We ran DFT (PBEsol) on ordered Hf₀.₅Zr₀.₅GeO₄ (I-4, tetragonal) and found that its volume is 10 Å³/atom.

When Li₂O₆OsTa (R3, rhombohedral) is calculated with revPBE, the density of states at the Fermi level is 0.352 states/eV per atom, the spin polarisation near the Fermi level is 51.89 % and the largest spin moment on one atom is 1.408 μB.

When RbKCa2F6 (Fm-3m) is calculated with MACE-MPA-0+D3(BJ) (machine-learned potential), the volume is 18 Å³/atom.

We ran r²SCAN+rVV10 on Cr₃O₁₂W (Pm, monoclinic) and found that its hole mass (harmonic mean over directions) is 2.303 m_e.

When Ca₂F₆Mg (P-3m1, trigonal) is calculated with PET-MAD-S 1.6 (machine-learned potential), the lowest optical phonon at the zone centre (negative if imaginary) is 75.00 cm⁻¹.

We ran PET-OMAD-S (machine-learned potential) on Ag₂AsPPb (P4mm, tetragonal) and found that its elastic constant C11 is 71.09 GPa, its elastic constant C12 is 50.38 GPa, its elastic constant C13 is 41.67 GPa, its elastic constant C33 is 81.06 GPa and its elastic constant C44 is -6.24 GPa.

When HfSi3O8 (C2/m) is calculated with DFT (PBEsol), the computed smallest direct gap is 3.343 eV.

When O₆ReW (Fm-3m, cubic) is calculated with DFT (PBE) (remark: doubtful: it includes the strain energy of another functional's geometry), the formation energy is -1.9 eV/atom.

When NaLiSn4As4 (P2/m) (-0.8% biaxial strain in the (001) plane) is calculated with r2SCAN meta-GGA, the computed band gap is 0.0 eV.

We ran r2SCAN meta-GGA on KMnNaO₃ (Cmcm, orthorhombic) and found that its largest spin moment on one atom is 2.720 μB.

We ran r2SCAN meta-GGA on N₄PbSi₂ (I-42d, tetragonal) and found that its volume is 12 Å³/atom.

We ran DFT (PBEsol) on AlGaInSb₃ (Cc, monoclinic) and found that its hole mass (harmonic mean over directions) is 0.060 m_e and its energy relative to the Cm order with 71% unlike pairs is -1.463 meV/atom.